First-principles data

Crystal; System; Theory; Remark; Result
SiCl3 on hydroxylated α-Al2O3(0001) with 15.3 bridging OH per nm²; molecular adsorbate, areal density 0.73 nm⁻²; RPBE-D3//r²SCAN+rVV10; "not checked against measurements; a bond of the surface opens"; binding energy to the surface (negative if bound) -0.90 eV
adsorbed SiCl4 on clean Pnma NiSi(010), with b the shortest cell edge; molecular adsorbate, areal density 0.89 nm⁻²; r²SCAN+rVV10; "not checked against measurements; the thin slab distorts; the surface is metastable, as it has a lower form; at best metastable, as a reacted form is lower in r2SCAN+rVV10"; binding energy to the surface (negative if bound) -1.40 eV
H2S adsorbed on amorphous HfO2 with 6.7 OH per nm²; coverage 0.84 per nm², intact; RPA+rSE@PBEsol//r²SCAN+rVV10; "not checked against measurements; one small patch, and a learned potential made the glass"; binding energy to the surface (negative if bound) -0.65 eV
WF6 on clean AlN(10-10); molecular adsorbate, areal density 1.08 nm⁻²; RPBE-D3//r²SCAN+rVV10; "not checked against measurements; partly dissociated, with a bond stretched by over 18%; at best metastable, as a reacted form is lower in r2SCAN+rVV10"; binding energy to the surface (negative if bound) -3.26 eV
GaCl3 adsorbed on bare Rh(111); coverage 1.01 per nm², intact; r²SCAN+rVV10; "this method missed its lab check; counts from the monomer, though the vapour can be largely dimers; at best metastable, as a reacted form is lower in r2SCAN+rVV10"; binding energy to the surface (negative if bound) -2.78 eV
COS adsorbed on Si(100)-(2×1), with one OH and one H on each dimer, and every OH on the same side of the row; coverage 0.85 per nm², intact; RPBE-D3//r²SCAN+rVV10; "not checked against measurements; at best metastable, as a reacted form is lower in r2SCAN+rVV10"; binding energy to the surface (negative if bound) -0.23 eV
pyrrole adsorbed on 4H-SiC(0001), with one OH on each top Si atom; molecular adsorbate, areal density 1.02 nm⁻²; rev-vdW-DF2//r²SCAN+rVV10; "not checked against measurements; an idealized termination"; binding energy to the surface (negative if bound) -0.38 eV
CH2CHCCH adsorbed on Ru(10-11); -; optB88-vdW//rev-vdW-DF2; the same calculation in rev-vdW-DF2 missed its lab check; "ΔE_ads (negative for stable adsorption) -3.97 eV; reaction energy of formation from gaseous CH4 and gaseous H2 2.83 eV"